First-principles data

Q: What does PBEsol give for P substituting for Ti at the (113) twin boundary in C54 TiSi2 (1.4 solute atoms per nm², with a the shortest axis and c the longest) (remark: not checked against measurements)?
A: The segregation energy relative to the equivalent site in bulk TiSi2 (negative if bound), most stable site is -2.39 eV.